Q: What does r2SCAN give for Zn$_4$Ag$_4$La$_3$ (Immm, orthorhombic)?
A: The La 5d partial density of states at the Fermi level per eV per La atom is 1.63, the La 4f partial density of states at the Fermi level per eV per La atom is 0.15, the Ag 4d partial density of states at the Fermi level per eV per Ag atom is 0.052 and the Zn 3d partial density of states at the Fermi level per eV per Zn atom is 0.011.